## trigonal ordered ZnTe0.8Se0.2 in P3m1
r²SCAN+rVV10 results
√⟨u²⟩ per Cartesian component for Zn at 298 K: 0.123 Å
√⟨u²⟩ per Cartesian component for Te at 298 K: 0.108 Å
√⟨u²⟩ per Cartesian component for Se at 298 K: 0.103 Å